{"formula": "adsorbed In4 cluster on the basal plane of monolayer 1T-HfS2", "case": "lowest in energy among the heaped or upright isomers", "xc": "r2SCAN+rVV10", "shortest In-In internuclear distance in the cluster [Å]": 3.13, "d_min to surface S [Å]": 2.72, "Bader charge transfer from the cluster to the support (positive when the cluster loses electrons) [e]": 1.99, "total Hirshfeld spin moment of the cluster [Bohr magnetons]": 0.5, "adhesion energy relative to the free cluster frozen in its supported geometry (positive = bound) [eV]": 3.06}